First-principles data

gaseous InBr2⁻, singlet, anion of: indium dibromide by ωB97X-D3(BJ) -> In–Br distance (center to ligand) 2.678 Å, ∠Br–In–Br 98 deg
gaseous InBr3, name: indium tribromide by ωB97X-D3(BJ) -> In–Br distance (center to ligand) 2.418 Å, ∠Br–In–Br 120 deg
gaseous InBr3(NH2Me) by PBE0-D3(BJ) -> d(In-Br), centre to ligand 2.474 Å, d(In-N), centre to ligand 2.282 Å, intrinsic atomic orbital partial charge on the central indium 0.78 e, Bader partial charge on the In centre 1.49 e